First-principles data

Formula  Symmetry  Theory  Result
La2AuO4  #139  r2SCAN meta-GGA  average QTAIM atomic volume of La 18.3 Å³; average QTAIM atomic volume of Au 19.6 Å³; average QTAIM atomic volume of O 13.0 Å³
Rb2Sc2ZrTe6  #12  r2SCAN+rVV10  average QTAIM atomic volume of Rb 30.1 Å³; average QTAIM atomic volume of Sc 11.8 Å³; average QTAIM atomic volume of Zr 15.1 Å³; average QTAIM atomic volume of Te 46.5 Å³
C10H19NO6  #1  r2SCAN+rVV10  average QTAIM atomic volume of C 6.6 Å³; average QTAIM atomic volume of H 5.4 Å³; average QTAIM atomic volume of O 14.8 Å³; average QTAIM atomic volume of N 10.8 Å³
C2H10BGa  #19  r2SCAN+rVV10  average QTAIM atomic volume of Ga 13.2 Å³; average QTAIM atomic volume of B 3.7 Å³; average QTAIM atomic volume of C 13.6 Å³; average QTAIM atomic volume of H 7.9 Å³
YRh8P2  C2/m  r2SCAN meta-GGA  average QTAIM atomic volume of Y 14.1 Å³; average QTAIM atomic volume of Rh 15.4 Å³; average QTAIM atomic volume of P 12.3 Å³
C10H22N4S2  P21/c  r2SCAN+rVV10  average QTAIM atomic volume of C 9.4 Å³; average QTAIM atomic volume of H 5.9 Å³; average QTAIM atomic volume of N 15.3 Å³; average QTAIM atomic volume of S 31.6 Å³
RbSrPuCl6  #163  r2SCAN+U  average QTAIM atomic volume of Rb 30.0 Å³; average QTAIM atomic volume of Sr 19.2 Å³; average QTAIM atomic volume of Pu 20.6 Å³; average QTAIM atomic volume of Cl 38.1 Å³
La5Ru3Ga2  #199  r2SCAN meta-GGA  average QTAIM atomic volume of La 24.1 Å³; average QTAIM atomic volume of Ru 26.6 Å³; average QTAIM atomic volume of Ga 21.3 Å³
Fe14IrGe  Cmmm  r2SCAN meta-GGA  average QTAIM atomic volume of Fe 11.5 Å³; average QTAIM atomic volume of Ir 18.2 Å³; average QTAIM atomic volume of Ge 14.6 Å³
V3Ir2Pt  #74  r2SCAN meta-GGA  average QTAIM atomic volume of V 9.3 Å³; average QTAIM atomic volume of Ir 18.3 Å³; average QTAIM atomic volume of Pt 18.4 Å³
CsCeAuSe3  #63  r2SCAN+rVV10  average QTAIM atomic volume of Cs 36.5 Å³; average QTAIM atomic volume of Ce 19.2 Å³; average QTAIM atomic volume of Au 24.2 Å³; average QTAIM atomic volume of Se 33.1 Å³
Ca2Pt3InSi4  #115  r2SCAN meta-GGA  average QTAIM atomic volume of Ca 13.2 Å³; average QTAIM atomic volume of Pt 26.2 Å³; average QTAIM atomic volume of In 18.6 Å³; average QTAIM atomic volume of Si 14.8 Å³
Mg3Pt2Al  #227  r2SCAN meta-GGA  average QTAIM atomic volume of Mg 6.9 Å³; average QTAIM atomic volume of Pt 37.8 Å³; average QTAIM atomic volume of Al 6.8 Å³
Na2NiPdF8  #65  r2SCAN+U  average QTAIM atomic volume of Na 7.8 Å³; average QTAIM atomic volume of Ni 10.0 Å³; average QTAIM atomic volume of Pd 10.5 Å³; average QTAIM atomic volume of F 15.2 Å³
Mg4ZrNb3N8  #166  r2SCAN meta-GGA  average QTAIM atomic volume of Mg 4.7 Å³; average QTAIM atomic volume of Zr 10.2 Å³; average QTAIM atomic volume of Nb 10.4 Å³; average QTAIM atomic volume of N 13.8 Å³
YCo2B2  #2  r2SCAN meta-GGA  average QTAIM atomic volume of Y 14.1 Å³; average QTAIM atomic volume of Co 12.6 Å³; average QTAIM atomic volume of B 10.1 Å³
Sc6Co5Rh  #65  r2SCAN meta-GGA  average QTAIM atomic volume of Sc 10.6 Å³; average QTAIM atomic volume of Co 20.1 Å³; average QTAIM atomic volume of Rh 24.2 Å³
FrBi(SeO4)2  #148  r2SCAN meta-GGA  average QTAIM atomic volume of Fr 42.1 Å³; average QTAIM atomic volume of Bi 17.9 Å³; average QTAIM atomic volume of Se 8.7 Å³; average QTAIM atomic volume of O 18.1 Å³
La2Ga2Ge  #63  r2SCAN meta-GGA  average QTAIM atomic volume of La 24.9 Å³; average QTAIM atomic volume of Ga 22.9 Å³; average QTAIM atomic volume of Ge 29.6 Å³
MgPd3Al3  #166  r2SCAN meta-GGA  average QTAIM atomic volume of Mg 5.6 Å³; average QTAIM atomic volume of Pd 26.1 Å³; average QTAIM atomic volume of Al 9.5 Å³
LaFeSi  #62  r2SCAN meta-GGA  average QTAIM atomic volume of La 21.5 Å³; average QTAIM atomic volume of Fe 15.4 Å³; average QTAIM atomic volume of Si 21.9 Å³
SrRh5Sb3  #63  r2SCAN meta-GGA  average QTAIM atomic volume of Sr 20.3 Å³; average QTAIM atomic volume of Rh 19.1 Å³; average QTAIM atomic volume of Sb 21.6 Å³
C11H15AgCl2N2O6S  #4  r2SCAN+rVV10  average QTAIM atomic volume of Cl 27.4 Å³
CaMg15  #187  r2SCAN meta-GGA  average QTAIM atomic volume of Ca 16.1 Å³; average QTAIM atomic volume of Mg 24.2 Å³